Calculated properties

HSE06 run on BiCuPdSe3 [P2_12_12_1] finished: κ_L along a at 300 K (HSE06, BTE) = 1.11 W m⁻¹ K⁻¹, lattice thermal conductivity κ_b at 300 K from HSE06 BTE calculations = 2.18 W m⁻¹ K⁻¹, lattice thermal conductivity along the c axis at 300 K (BTE, HSE06) = 1.24 W m⁻¹ K⁻¹, mean free path above which phonons carry half of the heat at 300 K (Boltzmann transport, HSE06) = 62.0 nm, κ_L,avg (300 K, isotopically pure, BTE, HSE06) = 1.52 W m⁻¹ K⁻¹, proportion of heat-carrying phonon scattering due to 4-phonon interactions at 300 K (Peierls-Boltzmann equation, HSE06 hybrid functional) = 9.6 %